RuSi (Pm-3m), added Li atom, having taken the site of one Si, which it pushed off by r2SCAN -> local magnetic moment on Li 0 μB, defect relaxation volume 19.1 Å3, shortest Li-Si interatomic distance 2.10 Å, shortest Li-Ru interatomic distance 2.37 Å